First-principles data

Sc4Ag4AlIn3 [Imm2] | HSE | computed band gap 0.00 eV
LT-TiPtGe, at p = 12 GPa | r2SCAN-L | volume 16.6 Å³ per atom
ordered MgBiS2I0.5Br0.5 [Cm] | MS-B86bl | formation energy -0.80 eV per atom
V2Fe [Fddd] | GGA-PBEsol (remark: without LO-TO splitting) | highest zone-center phonon 335 cm⁻¹
ordered Mg0.5Cd0.5HOCl [P3m1] | HSE | volume 14.4 Å³ per atom
TiPtAl [P63/mmc], +2.4% uniaxial strain along [11-20] | r²SCAN | lowest optical phonon at the zone centre (negative if imaginary) 86.31 cm⁻¹
chalcopyrite ZnGeSb2 [I-42d], +1.5% biaxial strain in the (001) plane | revPBE0 | energy relative to the unstrained cell 4.289 meV/atom | mean in-plane stress, positive in tension 1.326 GPa
Al3BAs4 [Pmm2], using the Al3BP4 cell parameters | HSE | computed band gap 1.21 eV